Relaxed structures from a DFT study of interstitial H near the interface of pseudomorphic In0.5Ga0.5P on GaAs(001)

They can include metastable forms and reference structures, such as a clean host or a free molecule. Learned potentials proposed many of the starting structures, and made any amorphous part.

A periodic cell (As96Ga152In40P96), relaxed in HSE06:
384
Lattice="11.3359 11.3359 0 -11.3359 11.3359 0 0 0 33.8213" pbc="T T T"
Ga 0 0 0.644
Ga -2.834 2.834 0.612
Ga 2.834 2.834 0.612
Ga -5.668 5.668 0.644
Ga 0 5.668 0.644
Ga 5.668 5.668 0.644
Ga -8.502 8.502 0.612
Ga -2.834 8.502 0.612
Ga 2.834 8.502 0.612
Ga 8.502 8.502 0.612
Ga -5.668 11.336 0.644
Ga 0 11.336 0.644
Ga 5.668 11.336 0.644
Ga -2.834 14.17 0.612
Ga 2.834 14.17 0.612
Ga 0 17.004 0.644
As 1.406 1.438 2.048
As -1.406 4.23 2.048
As -4.262 7.106 2.048
As 1.406 7.106 2.048
As 7.074 7.106 2.048
As -7.074 9.898 2.047
As -1.406 9.898 2.048
As 4.262 9.898 2.047
As -4.262 12.774 2.048
As 1.406 12.774 2.048
As 7.074 12.774 2.048
As -7.074 15.566 2.048
As -1.406 15.566 2.048
As 4.262 15.566 2.048
As 1.406 18.442 2.048
As -1.406 21.234 2.048
Ga -2.834 5.668 3.443
Ga 2.834 5.668 3.443
Ga -8.502 11.336 3.443
Ga -2.834 11.336 3.443
Ga 2.834 11.336 3.443
Ga 8.502 11.336 3.443
Ga -2.834 17.004 3.443
Ga 2.834 17.004 3.443
Ga 0 2.834 3.485
Ga -5.668 8.502 3.485
Ga 0 8.502 3.485
Ga 5.668 8.502 3.485
Ga -5.668 14.17 3.485
Ga 0 14.17 3.485
Ga 5.668 14.17 3.485
Ga 0 19.838 3.485
As -4.246 4.259 4.883
As 1.422 4.259 4.883
As -1.422 7.077 4.883
As 4.246 7.077 4.883
As -9.914 9.927 4.883
As -4.246 9.927 4.883
As 1.422 9.927 4.883
As 7.09 9.927 4.883
As -7.09 12.745 4.883
As -1.422 12.745 4.883
As 4.246 12.745 4.883
As 9.914 12.745 4.883
As -4.246 15.595 4.883
As 1.422 15.595 4.883
As -1.422 18.413 4.883
As 4.246 18.413 4.883
Ga 0 0.001 6.304
Ga -2.834 2.834 6.301
Ga 2.834 2.834 6.301
Ga -5.668 5.668 6.304
Ga 0 5.668 6.304
Ga 5.668 5.668 6.304
Ga -8.502 8.502 6.301
Ga -2.834 8.502 6.301
Ga 2.834 8.502 6.301
Ga 8.502 8.502 6.301
Ga -5.668 11.336 6.304
Ga 0 11.336 6.304
Ga 5.668 11.336 6.304
Ga -2.834 14.17 6.301
Ga 2.834 14.17 6.301
Ga 0 17.004 6.304
As 1.416 1.419 7.722
As -1.417 4.25 7.722
As 4.251 4.25 7.722
As -4.252 7.087 7.721
As 1.416 7.087 7.722
As 7.084 7.087 7.721
As -7.085 9.918 7.722
As -1.417 9.918 7.722
As 4.251 9.918 7.722
As 9.919 9.918 7.722
As -4.252 12.755 7.722
As 1.416 12.755 7.722
As 7.084 12.755 7.722
As -1.417 15.586 7.722
As 4.251 15.586 7.722
As 1.416 18.423 7.722
Ga 0 2.835 9.14
Ga -2.834 5.669 9.14
Ga 2.834 5.669 9.141
Ga -5.668 8.503 9.14
Ga 0 8.502 9.141
Ga 5.668 8.503 9.14
Ga -8.502 11.337 9.14
Ga -2.834 11.337 9.141
Ga 2.834 11.337 9.14
Ga 8.502 11.337 9.141
Ga -5.668 14.171 9.141
Ga 0 14.171 9.14
Ga 5.668 14.171 9.141
Ga -2.834 17.005 9.14
Ga 2.834 17.005 9.141
Ga 0 19.838 9.141
As -1.417 1.419 10.56
As 1.416 4.25 10.56
As -4.252 4.25 10.56
As -7.085 7.087 10.56
As -1.417 7.087 10.56
As 4.251 7.087 10.56
As -9.92 9.918 10.56
As -4.252 9.918 10.56
As 1.416 9.918 10.56
As 7.084 9.918 10.56
As -7.085 12.755 10.56
As -1.417 12.755 10.56
As 4.251 12.755 10.56
As -4.252 15.586 10.56
As 1.416 15.586 10.56
As -1.417 18.423 10.56
Ga 0 0.001 11.977
Ga -2.834 2.835 11.981
Ga 2.834 2.835 11.981
Ga -5.668 5.668 11.977
Ga 0 5.668 11.977
Ga 5.668 5.668 11.977
Ga -8.502 8.503 11.981
Ga -2.834 8.503 11.981
Ga 2.834 8.503 11.981
Ga 8.502 8.503 11.981
Ga -5.668 11.337 11.977
Ga 0 11.337 11.977
Ga 5.668 11.337 11.977
Ga -2.834 14.171 11.981
Ga 2.834 14.171 11.981
Ga 0 17.004 11.977
As -1.422 4.26 13.398
As 4.245 4.26 13.398
As -4.247 7.078 13.398
As 1.421 7.078 13.398
As -7.09 9.928 13.398
As -1.422 9.928 13.398
As 4.245 9.928 13.398
As 9.914 9.928 13.398
As -9.914 12.746 13.398
As -4.246 12.746 13.398
As 1.422 12.746 13.398
As 7.09 12.746 13.398
As -1.422 15.596 13.398
As 4.245 15.596 13.398
As -4.247 18.414 13.398
As 1.421 18.414 13.398
Ga 0 2.835 14.796
Ga -2.835 5.669 14.838
Ga 2.833 5.668 14.838
Ga -5.669 8.502 14.796
Ga -0.001 8.503 14.796
Ga 5.667 8.502 14.796
Ga -8.502 11.337 14.838
Ga -2.834 11.337 14.838
Ga 2.833 11.337 14.838
Ga 8.502 11.337 14.838
Ga -5.668 14.171 14.796
Ga 0 14.171 14.796
Ga 5.667 14.171 14.796
Ga -2.835 17.005 14.838
Ga 2.833 17.004 14.838
Ga -0.001 19.839 14.796
As -1.406 1.439 16.233
As 1.405 4.231 16.233
As -7.075 7.107 16.233
As -1.407 7.107 16.233
As 4.261 7.107 16.233
As -4.263 9.898 16.233
As 1.405 9.899 16.233
As 7.073 9.898 16.233
As -7.075 12.775 16.233
As -1.406 12.775 16.233
As 4.261 12.775 16.233
As -4.263 15.566 16.233
As 1.405 15.566 16.233
As 7.073 15.566 16.233
As -1.407 18.443 16.233
As 1.405 21.235 16.233
Ga -0.001 0.001 17.637
Ga -5.669 5.668 17.637
Ga -0.001 5.668 17.637
Ga 5.667 5.668 17.637
Ga -5.669 11.337 17.637
Ga -0.001 11.336 17.637
Ga 5.667 11.337 17.637
Ga -0.001 17.004 17.637
Ga -2.835 2.834 17.669
Ga 2.833 2.835 17.669
Ga -8.503 8.502 17.669
Ga -2.835 8.502 17.669
Ga 2.833 8.502 17.669
Ga 8.501 8.502 17.669
Ga -2.835 14.17 17.669
Ga 2.833 14.171 17.669
P -1.474 4.335 18.965
P 4.194 4.335 18.964
P -4.195 7.002 18.964
P 1.473 7.002 18.965
P -7.142 10.003 18.964
P -1.474 10.003 18.964
P 4.194 10.003 18.964
P 9.862 10.003 18.964
P -9.863 12.67 18.964
P -4.195 12.67 18.964
P 1.473 12.67 18.964
P 7.141 12.67 18.964
P -1.474 15.671 18.965
P 4.194 15.671 18.964
P -4.195 18.338 18.964
P 1.473 18.338 18.965
In 0 2.834 20.37
Ga -2.834 5.668 20.403
Ga 2.834 5.668 20.403
In -5.668 8.502 20.37
In -0.001 8.502 20.37
In 5.668 8.502 20.37
Ga -8.503 11.336 20.403
Ga -2.834 11.337 20.403
Ga 2.833 11.336 20.403
Ga 8.501 11.337 20.403
In -5.668 14.17 20.37
In 0 14.17 20.37
In 5.667 14.17 20.37
Ga -2.834 17.004 20.403
Ga 2.834 17.004 20.403
In -0.001 19.838 20.37
P -4.126 4.232 21.801
P 1.542 4.233 21.801
P -1.543 7.104 21.801
P 4.125 7.104 21.801
P -9.794 9.9 21.801
P -4.126 9.9 21.801
P 1.542 9.9 21.801
P 7.21 9.9 21.801
P -7.211 12.772 21.801
P -1.543 12.772 21.801
P 4.125 12.772 21.801
P 9.793 12.772 21.801
P -4.126 15.568 21.801
P 1.542 15.569 21.801
P -1.543 18.44 21.801
P 4.125 18.44 21.801
In 0 0 23.199
Ga -2.835 2.834 23.234
Ga 2.834 2.834 23.234
In -5.668 5.668 23.199
In -0.001 5.668 23.2
In 5.668 5.668 23.199
Ga -8.503 8.502 23.234
Ga -2.835 8.502 23.234
Ga 2.833 8.502 23.234
Ga 8.501 8.502 23.234
In -5.668 11.336 23.199
In 0 11.336 23.199
In 5.668 11.336 23.199
Ga -2.835 14.17 23.234
Ga 2.833 14.17 23.234
In -0.001 17.004 23.2
P -1.53 4.256 24.634
P 4.138 4.257 24.634
P -4.139 7.08 24.634
P 1.528 7.08 24.634
P -7.198 9.925 24.634
P -1.53 9.925 24.634
P 4.138 9.925 24.634
P 9.806 9.925 24.634
P -9.807 12.748 24.634
P -4.139 12.748 24.634
P 1.529 12.748 24.634
P 7.197 12.748 24.634
P -1.53 15.592 24.634
P 4.138 15.593 24.634
P -4.139 18.416 24.634
P 1.528 18.416 24.634
In 0 2.834 26.051
Ga -2.835 5.668 26.051
Ga 2.833 5.669 26.051
In -5.669 8.502 26.051
In -0.001 8.502 26.051
In 5.667 8.502 26.051
Ga -8.502 11.336 26.051
Ga -2.834 11.336 26.051
Ga 2.833 11.336 26.051
Ga 8.501 11.336 26.051
In -5.668 14.171 26.051
In 0 14.17 26.051
In 5.667 14.171 26.051
Ga -2.835 17.004 26.051
Ga 2.833 17.005 26.051
In -0.001 19.838 26.051
P -4.139 4.257 27.468
P 1.529 4.257 27.468
P -1.53 7.08 27.468
P 4.138 7.08 27.468
P -9.807 9.925 27.468
P -4.139 9.925 27.468
P 1.529 9.925 27.468
P 7.197 9.925 27.468
P -7.198 12.748 27.468
P -1.53 12.748 27.468
P 4.138 12.748 27.468
P 9.806 12.748 27.468
P -4.139 15.593 27.468
P 1.529 15.593 27.468
P -1.53 18.415 27.468
P 4.138 18.416 27.468
In 0 0.001 28.903
Ga -2.835 2.834 28.868
Ga 2.833 2.834 28.868
In -5.668 5.669 28.903
In 0 5.668 28.903
In 5.668 5.669 28.903
Ga -8.503 8.502 28.868
Ga -2.835 8.502 28.868
Ga 2.833 8.502 28.868
Ga 8.501 8.502 28.868
In -5.669 11.337 28.903
In 0 11.337 28.903
In 5.667 11.337 28.903
Ga -2.835 14.17 28.868
Ga 2.833 14.17 28.868
In -0.001 17.004 28.903
P -1.543 4.232 30.301
P 4.125 4.233 30.301
P -4.126 7.104 30.301
P 1.542 7.104 30.301
P -7.211 9.9 30.301
P -1.543 9.9 30.301
P 4.125 9.9 30.301
P 9.793 9.9 30.301
P -9.794 12.772 30.301
P -4.126 12.772 30.301
P 1.542 12.772 30.301
P 7.21 12.772 30.301
P -1.543 15.568 30.301
P 4.125 15.568 30.301
P -4.126 18.44 30.301
P 1.542 18.44 30.301
In 0 2.834 31.732
Ga -2.834 5.668 31.7
Ga 2.834 5.668 31.699
In -5.668 8.502 31.731
In -0.001 8.502 31.732
In 5.668 8.502 31.731
Ga -8.502 11.336 31.699
Ga -2.834 11.336 31.699
Ga 2.834 11.336 31.699
Ga 8.502 11.336 31.699
In -5.669 14.17 31.732
In 0 14.17 31.732
In 5.667 14.17 31.732
Ga -2.834 17.004 31.7
Ga 2.834 17.004 31.699
In -0.001 19.838 31.732
P -4.195 4.335 33.138
P 1.474 4.335 33.138
P -1.474 7.001 33.138
P 4.194 7.002 33.138
P -9.863 10.003 33.138
P -4.195 10.003 33.138
P 1.473 10.003 33.138
P 7.141 10.003 33.138
P -7.142 12.669 33.138
P -1.474 12.669 33.138
P 4.194 12.669 33.138
P 9.862 12.669 33.138
P -4.195 15.671 33.138
P 1.473 15.671 33.138
P -1.474 18.337 33.138
P 4.194 18.338 33.138

A periodic cell (As96Ga152HIn40P96, charge +1), relaxed in HSE06:
385
Lattice="11.3359 11.3359 0 -11.3359 11.3359 0 0 0 33.8213" pbc="T T T"
Ga 0 0 0.637
Ga -2.835 2.834 0.605
Ga 2.834 2.834 0.604
Ga -5.67 5.669 0.637
Ga 0 5.669 0.638
Ga 5.669 5.669 0.637
Ga -8.502 8.502 0.605
Ga -2.835 8.504 0.605
Ga 2.835 8.503 0.605
Ga 8.502 8.502 0.603
Ga -5.668 11.337 0.638
Ga 0 11.338 0.637
Ga 5.669 11.336 0.636
Ga -2.834 14.171 0.605
Ga 2.831 14.174 0.599
Ga 0 17.005 0.635
As 1.406 1.439 2.041
As -1.408 4.231 2.042
As -4.265 7.11 2.041
As 1.405 7.108 2.042
As 7.075 7.107 2.04
As -7.075 9.899 2.042
As -1.409 9.902 2.041
As 4.262 9.899 2.041
As -4.262 12.775 2.042
As 1.404 12.78 2.037
As 7.073 12.774 2.042
As -7.074 15.567 2.041
As -1.406 15.567 2.04
As 4.256 15.568 2.037
As 1.405 18.442 2.041
As -1.406 21.233 2.04
Ga -2.839 5.67 3.429
Ga 2.836 5.672 3.431
Ga -8.504 11.336 3.433
Ga -2.835 11.338 3.436
Ga 2.836 11.346 3.425
Ga 8.501 11.334 3.432
Ga -2.832 17.006 3.432
Ga 2.832 17.005 3.434
Ga -0.003 2.833 3.473
Ga -5.67 8.504 3.478
Ga -0.002 8.507 3.472
Ga 5.67 8.503 3.474
Ga -5.667 14.172 3.475
Ga 0 14.173 3.476
Ga 5.658 14.169 3.468
Ga -0.001 19.836 3.474
As -4.262 4.264 4.862
As 1.42 4.262 4.872
As -1.43 7.085 4.87
As 4.247 7.08 4.875
As -9.914 9.925 4.875
As -4.249 9.931 4.879
As 1.417 9.944 4.862
As 7.09 9.927 4.877
As -7.091 12.746 4.875
As -1.424 12.749 4.877
As 4.245 12.746 4.878
As 9.912 12.745 4.875
As -4.244 15.596 4.875
As 1.423 15.594 4.877
As -1.421 18.412 4.877
As 4.243 18.415 4.877
Ga 2.832 2.837 6.281
Ga -0.006 5.675 6.276
Ga -2.838 8.506 6.293
Ga 2.838 8.531 6.265
Ga 8.503 8.502 6.289
Ga -5.671 11.34 6.296
Ga 0.001 11.344 6.294
Ga 5.668 11.336 6.295
Ga -2.832 14.174 6.292
Ga 2.834 14.171 6.292
Ga 8.474 14.167 6.265
Ga -5.66 17.009 6.288
Ga 0.002 17.003 6.293
Ga 5.661 17.004 6.294
Ga 2.83 19.837 6.292
Ga -0.005 22.664 6.289
As -1.458 4.266 7.676
As -4.261 7.092 7.711
As 1.401 7.13 7.676
As 7.087 7.087 7.716
As -7.087 9.92 7.717
As -1.421 9.927 7.711
As 4.251 9.92 7.716
As -9.916 12.752 7.709
As -4.254 12.758 7.717
As 1.417 12.756 7.717
As 7.082 12.756 7.716
As -7.081 15.583 7.708
As -1.412 15.585 7.716
As 4.251 15.585 7.717
As 1.418 18.419 7.716
As -1.416 21.252 7.716
Ga -0.086 2.794 9.049
Ga 2.875 5.756 9.048
Ga -2.855 5.672 9.133
Ga -5.676 8.499 9.137
Ga -0.003 8.524 9.133
Ga 5.675 8.508 9.13
Ga -8.525 11.313 9.135
Ga -2.831 11.345 9.137
Ga 2.836 11.341 9.134
Ga 8.497 11.33 9.13
Ga -5.645 14.194 9.135
Ga 0.003 14.171 9.136
Ga 5.664 14.169 9.134
Ga -2.823 17.009 9.128
Ga 2.833 17.001 9.136
Ga -0.005 19.828 9.128
As 1.196 4.472 10.331
As -1.445 7.116 10.544
As -4.24 9.906 10.549
As -7.031 12.701 10.532
As -7.083 7.082 10.559
As 4.255 7.095 10.561
As 1.417 9.923 10.558
As 7.084 9.919 10.559
As -1.411 12.754 10.559
As 4.25 12.756 10.558
As 9.913 12.752 10.562
As -4.23 15.584 10.56
As 1.418 15.585 10.559
As 7.079 15.585 10.558
As -1.415 18.421 10.56
As 1.418 21.232 10.56
H 2.093 3.573 11.186
Ga -0.075 5.744 12.024
Ga -2.842 8.511 11.994
Ga 2.834 8.514 11.979
Ga 8.503 8.501 11.977
Ga -5.626 11.294 11.995
Ga 0.003 11.338 11.982
Ga 5.665 11.339 11.974
Ga -2.819 14.164 11.988
Ga 2.834 14.171 11.982
Ga 8.491 14.171 11.979
Ga -5.643 17.007 11.954
Ga 0.003 17.002 11.976
Ga 5.667 17.002 11.982
Ga 2.84 19.824 11.989
Ga -0.003 22.647 11.955
Ga -8.18 13.849 12.308
As -1.428 4.251 13.405
As -4.243 7.071 13.403
As 1.431 7.083 13.405
As -7.083 9.913 13.407
As -1.416 9.925 13.403
As 4.246 9.931 13.399
As 9.913 9.927 13.399
As -4.231 12.738 13.406
As 1.423 12.747 13.4
As 7.087 12.746 13.399
As -1.417 15.595 13.402
As 4.245 15.594 13.4
As -4.247 18.414 13.399
As 1.423 18.408 13.402
As -9.941 12.683 13.46
As -7.031 15.622 13.458
Ga -0.002 2.852 14.827
Ga -5.66 8.49 14.813
Ga 0.002 8.505 14.813
Ga 5.667 8.505 14.797
Ga 2.833 11.339 14.843
Ga 8.498 11.337 14.838
Ga -5.618 14.154 14.849
Ga 0.003 14.169 14.804
Ga 5.666 14.171 14.801
Ga -2.828 17.004 14.839
Ga 2.835 17 14.846
Ga 0 19.832 14.798
Ga -2.837 5.667 14.855
Ga 2.816 5.671 14.871
Ga -8.485 11.284 14.894
Ga -2.822 11.329 14.855
As -1.408 1.435 16.237
As -7.073 7.1 16.243
As -1.404 7.104 16.242
As 4.264 7.109 16.238
As -4.257 9.893 16.242
As 1.41 9.9 16.241
As 7.073 9.899 16.234
As -1.4 12.774 16.242
As 4.261 12.775 16.237
As 1.407 15.566 16.239
As 7.072 15.562 16.241
As -1.407 18.443 16.237
As 1.409 4.228 16.259
As -7.066 12.766 16.251
As -4.238 15.573 16.261
As 1.399 21.208 16.262
Ga -0.001 0 17.649
Ga 5.668 5.669 17.649
Ga 0.003 11.336 17.649
Ga 5.665 11.338 17.641
Ga 0.001 17.003 17.643
Ga 5.669 17.001 17.649
Ga -2.835 2.834 17.68
Ga -0.004 5.673 17.657
Ga -2.832 8.5 17.684
Ga 2.834 8.504 17.68
Ga 8.501 8.504 17.672
Ga -5.659 11.326 17.656
Ga -8.494 14.163 17.691
Ga -2.819 14.165 17.692
Ga 2.834 14.17 17.677
Ga 2.84 19.822 17.692
P -1.475 4.333 18.973
P 4.197 4.334 18.973
P -4.194 6.999 18.972
P 1.475 7.003 18.973
P -7.139 9.997 18.975
P -1.471 10.001 18.972
P 4.195 10.004 18.969
P 9.859 10.003 18.968
P -9.862 12.667 18.973
P -4.19 12.667 18.975
P 1.475 12.67 18.971
P 7.139 12.669 18.968
P -1.467 15.672 18.976
P 4.193 15.669 18.971
P -4.195 18.34 18.968
P 1.471 18.331 18.976
In 0 2.833 20.382
Ga -2.835 5.667 20.414
Ga 2.834 5.668 20.413
In -5.665 8.498 20.384
In 0 8.502 20.383
In 5.667 8.503 20.378
Ga -8.5 11.332 20.413
Ga -2.831 11.333 20.415
Ga 2.833 11.337 20.411
Ga 8.498 11.337 20.409
In -5.665 14.167 20.382
In 0.004 14.169 20.384
In 5.667 14.17 20.38
Ga -2.835 17.005 20.409
Ga 2.833 16.999 20.415
In -0.002 19.839 20.378
P -4.128 4.232 21.807
P 1.542 4.232 21.807
P -1.542 7.103 21.807
P 4.125 7.105 21.805
P -9.796 9.9 21.805
P -4.124 9.899 21.809
P 1.542 9.901 21.807
P 7.207 9.902 21.805
P -7.211 12.771 21.806
P -1.542 12.772 21.807
P 4.123 12.772 21.806
P 9.791 12.772 21.805
P -4.126 15.57 21.805
P 1.542 15.568 21.811
P -1.546 18.442 21.804
P 4.124 18.438 21.807
In -0.002 0.001 23.204
Ga -2.836 2.834 23.24
Ga 2.834 2.833 23.241
In -5.67 5.668 23.208
In -0.001 5.667 23.207
In 5.667 5.669 23.204
Ga -2.834 8.5 23.243
Ga 2.833 8.502 23.24
Ga 8.499 8.504 23.238
In -5.668 11.335 23.206
In -0.001 11.336 23.207
In 5.665 11.337 23.206
Ga -2.835 14.171 23.24
Ga 2.833 14.169 23.243
In -0.003 17.007 23.204
Ga 2.832 19.838 23.24
P -1.531 4.256 24.638
P 4.138 4.257 24.637
P -4.139 7.079 24.639
P 1.529 7.08 24.637
P -7.199 9.924 24.637
P -1.53 9.924 24.639
P 4.136 9.925 24.637
P 9.803 9.925 24.635
P -9.808 12.748 24.636
P -4.139 12.748 24.637
P 1.528 12.748 24.639
P 7.195 12.749 24.637
P -1.531 15.594 24.636
P 4.137 15.592 24.639
P -4.141 18.417 24.635
P 1.527 18.417 24.637
In -0.001 2.834 26.054
Ga -2.835 5.667 26.056
Ga 2.833 5.668 26.054
In -5.669 8.503 26.054
In -0.001 8.501 26.055
In 5.666 8.503 26.053
Ga -8.503 11.336 26.053
Ga -2.835 11.336 26.054
Ga 2.832 11.336 26.055
Ga 8.499 11.337 26.053
In -5.669 14.17 26.053
In -0.002 14.172 26.054
In 5.667 14.171 26.056
Ga -2.836 17.005 26.052
Ga 2.832 17.005 26.054
In -0.002 19.84 26.053
P -4.14 4.257 27.471
P 1.528 4.257 27.469
P -1.53 7.079 27.47
P 4.137 7.08 27.468
P -9.808 9.926 27.468
P -4.139 9.925 27.469
P 1.528 9.925 27.47
P 7.195 9.926 27.468
P -7.199 12.748 27.468
P -1.53 12.748 27.468
P 4.137 12.748 27.469
P 9.804 12.748 27.468
P -4.14 15.593 27.467
P 1.528 15.594 27.469
P -1.532 18.417 27.466
P 4.137 18.416 27.469
In -0.001 0.001 28.902
Ga -2.835 2.834 28.869
Ga 2.833 2.835 28.867
In -5.669 5.67 28.903
In -0.001 5.668 28.904
In 5.667 5.669 28.901
Ga -8.503 8.504 28.866
Ga -2.835 8.502 28.869
Ga 2.833 8.502 28.868
Ga 8.5 8.503 28.866
In -5.669 11.337 28.902
In -0.001 11.337 28.903
In 5.667 11.337 28.903
Ga -2.836 14.171 28.866
Ga 2.832 14.171 28.868
In -0.002 17.007 28.901
P -1.543 4.232 30.301
P 4.125 4.233 30.299
P -4.126 7.105 30.301
P 1.542 7.104 30.301
P -7.211 9.901 30.299
P -1.543 9.9 30.301
P 4.124 9.901 30.299
P 9.792 9.901 30.298
P -9.794 12.773 30.299
P -4.126 12.773 30.299
P 1.541 12.773 30.3
P 7.209 12.773 30.3
P -1.544 15.569 30.297
P 4.125 15.569 30.299
P -4.127 18.44 30.298
P 1.541 18.442 30.298
In 0 2.834 31.728
Ga -2.835 5.668 31.697
Ga 2.834 5.669 31.696
In -5.669 8.504 31.728
In -0.001 8.502 31.729
In 5.667 8.502 31.726
Ga -8.503 11.337 31.695
Ga -2.835 11.337 31.695
Ga 2.833 11.337 31.696
Ga 8.502 11.336 31.695
In -5.668 14.171 31.727
In -0.003 14.171 31.725
In 5.667 14.171 31.728
Ga -2.835 17.004 31.694
Ga 2.833 17.006 31.693
In -0.001 19.84 31.726
P -4.195 4.335 33.135
P 1.473 4.335 33.135
P -1.474 7.002 33.136
P 4.194 7.002 33.134
P -9.862 10.003 33.134
P -4.195 10.004 33.134
P 1.473 10.003 33.135
P 7.141 10.002 33.133
P -7.142 12.67 33.134
P -1.474 12.671 33.133
P 4.194 12.67 33.134
P 9.862 12.669 33.135
P -4.194 15.671 33.134
P 1.471 15.673 33.13
P -1.474 18.338 33.132
P 4.193 18.338 33.133
